GW (G0W0@LDA) run on NaMgSb [P4/nmm, No. 129], +2% uniaxial strain along [110] finished: theoretical smallest direct gap = 1.755 eV
HSE06@PBE run on InAl3P3Sb [Pmm2, No. 25], +2% uniaxial strain along [001] finished: theoretical smallest direct gap = 1.552 eV